According to r2SCAN+rVV10, SiMeCl3 adsorbed on bare W(110) (molecularly adsorbed at 0.88 per nm²) (remark: at best metastable, as a reacted form is lower in r2SCAN+rVV10) has a minimum Cl-W distance between adsorbate Cl and surface W of 2.74 Å, a maximum adsorption-induced Si–Cl bond length change of 0.038 Å, a maximum adsorption-induced Si–C bond length change of -0.009 Å and a maximum adsorption-induced C–H bond length change of 0.005 Å.